Calculated properties

When the gas-phase oxidative addition of CH3OH to Rh(CH2CHCH2)(CO) to form RhH(CH2CHCH2)(CH3O)(CO) is calculated with ωB97X-D3(BJ), the ΔS_rxn at 298 K and 1 bar is -167.3 J/(mol K) and the ΣZPE(products) − ΣZPE(reactants) is -2.4 kJ mol⁻¹.